DFT results

Compound & Symmetry & Theory & Remark & E$_{form}$ [eV per atom] \\
\hline
Ba$_{2}$NiN$_{2}$ & I4/mmm, #139 & hybrid DFT (HSE06) & doubtful: it includes the strain energy of another functional's geometry & -0.57 \\